{"compound": "Cu5AuSn2", "space_group": "Amm2", "method": "GGA-PBEsol", "density of electronic states g(E) within roughly 0.2 eV on either side of the Fermi level [states/eV per atom]": 0.259}
{"compound": "Ti8C5", "space_group": "R-3m", "method": "r²SCAN", "atomic volume [A^3/atom]": 12}
{"compound": "Ba2CoMoO6", "space_group": "Fm-3m", "system": "+2% biaxial strain in the (001) plane, other dimensions held", "method": "r²SCAN", "remark": "doubtful: the cells may differ in a second way, such as a distortion that only some of them made, so their differences needn't come from the stated change", "density of electronic states g(E) within roughly 0.2 eV on either side of the Fermi level [states/eV per atom]": 0.312, "energy difference ΔE with respect to the unstrained lattice [meV atom⁻¹]": 0.725, "⟨σ∥⟩ (tension positive) [GPa]": 4.619}
{"compound": "LiTaS3", "space_group": "R3c", "method": "r2SCAN+rVV10", "remark": "doubtful: it includes the strain energy of another functional's geometry", "formation enthalpy [eV atom⁻¹]": -1.2}
{"compound": "KTiPCl", "space_group": "R3m", "system": "uniaxially strained by -4.5% along [0001], zero transverse strain", "method": "GGA-PBEsol", "calculated band gap [eV]": 0.0}
{"compound": "Ta3Mo2CrN6", "space_group": "C2/m", "method": "GGA-PBE", "length of lattice vector a [Å]": 14.84, "lattice constant b [Å]": 2.901, "unit-cell edge length c [Å]": 5.697, "crystal density [g/cm^3]": 11.79, "average distance from each atom to its closest neighbor [Å]": 2.161, "cell angle beta (conventional cell) [deg]": 90.02}
{"compound": "Ta5MoN6", "space_group": "P-6m2", "system": "+2.4% equibiaxial strain in (0001), other strain components zero", "method": "GGA-PBE", "density of electronic states g(E) within roughly 0.4 eV on either side of the Fermi level [states/eV per atom]": 0.177}
{"compound": "Ti5S8", "space_group": "C2/m", "system": "biaxial ε∥ = +2.4%, (001) plane", "method": "GGA-PBE", "atomic volume [A^3/atom]": 19}
{"compound": "Mo12Pt2AgAl", "space_group": "P2/m", "system": "biaxial ε∥ = -1%, (010) plane", "method": "DFT-LDA", "density of electronic states g(E) within roughly 0.4 eV on either side of the Fermi level [states/eV per atom]": 0.823}
{"compound": "demicheleite-(Br) (BiSBr)", "space_group": "Pnma", "system": "+2% biaxial strain in the (010) plane", "method": "revPBE+D3(BJ)", "electron band mass [mₑ]": 0.40}
{"compound": "CuPt-ordered In0.5Ga0.5Sb", "system": "[0001] axis strained uniaxially by +2%", "method": "GGA-PBE", "mean transverse strain ε_trans [%]": -0.391}
{"compound": "Li3Mg5", "space_group": "P3m1", "method": "rSCAN", "density of electronic states g(E) within roughly 0.2 eV on either side of the Fermi level [states/eV per atom]": 0.385}